Calculations on tetragonal Au4In3 in #139 with GGA-PBEsol yield a lowest optical phonon at the zone centre (negative if imaginary) of 13.11 cm⁻¹.